First-principles data

crystal & symmetry & system & theory & remark & computed band gap [eV] \\
\hline
(10$\bar{1}$0)-oriented rhombohedral TaYN$_{2}$ surface & R$\bar{3}$m & film 5.6 angstroms in thickness & r²SCAN+SOC & - & 0.00 \\
orthorhombic TlAlGaHf & F222 & - & r²SCAN+rVV10 & - & 0.00 \\
monoclinic HgGeSe & P2$_{1}$/m & - & LDA & - & 0.00 \\
SrCaZr2O6 & Pmn21 & - & HSE06 & - & 5.53 \\
monoclinic ordered RhAs$_{0.5}$Sb$_{0.5}$ & P2$_{1}$/c & - & HSE06 & - & 0.00 \\
monoclinic ordered WS$_{1.5}$Te$_{0.5}$ & Cm & - & optB86b-vdW & - & 0.84 \\
(0001)-oriented trigonal Mn$_{3}$Cr$_{2}$V$_{4}$ surface & P$\bar{3}$m1 & film 14.9 angstroms in thickness & HSE06 & - & 0.00 \\
tetragonal ZnPt$_{2}$Rh & I4/mmm & - & optPBE-vdW & - & 0.00 \\
tetragonal Ru$_{2}$MoHf$_{3}$ & P4/mmm & - & HISS & - & 0.00 \\
Pb4SSe2Te & R3m & (11-20) surface, 4.3 Å film & HSE06 & - & 2.14 \\
monoclinic Ga$_{2}$ZnLa$_{2}$ & C2/m & - & HSE06 & - & 0.00 \\
(11$\bar{2}$0)-oriented rhombohedral WNbTa$_{2}$C$_{4}$ surface & R3m & film 6.2 angstroms in thickness & r²SCAN & - & 0.00 \\
orthorhombic AgPt & Pmmn & - & HSEsol+SOC & - & 0.00 \\
Ba2Ta15O32 & R-3 & - & HSE06 & - & 0.00 \\
Sn4GeS5Se5 & Cm & sheet, 1 layer & rVV10 & - & 0.52 \\
(100)-oriented monoclinic CuIrBa surface & C2/m & film 15.9 angstroms in thickness & PBEsol & - & 0.00 \\
tetragonal Nb$_{3}$Te$_{2}$ & I4/mmm & 2D sheet, 2L & LDA (VWN) & - & 0.00 \\
WMoS3Te & Pm & - & evGW0@r²SCAN & - & 1.00 \\
monoclinic AlB$_{2}$P$_{2}$As & C2 & - & r²SCAN & - & 0.89 \\
Mn5Te6 & R-3 & - & HSE06 & doubtful: it relaxed to a cell whose proportions differ from the given one's by over 8% & 0.00 \\
orthorhombic ZnCo$_{2}$Hf$_{2}$ & Immm & - & HSE06 & - & 0.00 \\
Ta3Os & P4/mmm & - & LAK & - & 0.00 \\
(100)-oriented tetragonal AlTa$_{4}$Si surface & I422 & film 6.2 angstroms in thickness & HSE06 & - & 0.00 \\
La2BiTe & R-3m & (11-20) surface, 6.9 Å film & r²SCAN+D4 & - & 0.00 \\